Simulation summary

orthorhombic ScCo₂Sn₂ (space group Pmmn) by r2SCAN → net magnetic moment 0.00 μB/atom
tetragonal KAlTe₂ (space group I4/mcm) by HSE06 → calculated band gap 2.51 eV
pyrochlore La2Hf2O7 (space group Fd-3m) by PBEsol → formation energy -3.60 eV/atom
Al17O21N3 (space group P1) by GW (G0W0@r²SCAN) → calculated band gap 7.32 eV
tetragonal BaNi₂Si₂(001) slab (space group I4/mmm), spin polarization neglected by r2SCAN → surface energy 0.88 J/m2
hexagonal ScZrN (space group P6̄m2) by isotropic Eliashberg theory in r²SCAN → superconducting temperature by isotropic Eliashberg theory 0.0 K
Zn2BeO3 (space group Imm2) by HSE06 → lattice thermal conductivity along a at 300 K by the Boltzmann equation in HSE06 23.41 W/(m K), lattice thermal conductivity along b at 300 K by the Boltzmann equation in HSE06 23.14 W/(m K), lattice thermal conductivity along c at 300 K by the Boltzmann equation in HSE06 20.35 W/(m K), free path beyond which half of the heat is carried at 300 K by the Boltzmann equation in HSE06 75.1 nm, mean lattice thermal conductivity with one isotope of each element at 300 K by the Boltzmann equation in HSE06 24.20 W/(m K), share of the heat-carrying phonons' scattering that is by four-phonon collisions at 300 K by the Boltzmann equation in HSE06 5.0 %
Hf3AlC2 MAX phase (space group P63/mmc) by r²SCAN+rVV10 → formation energy -0.92 eV/atom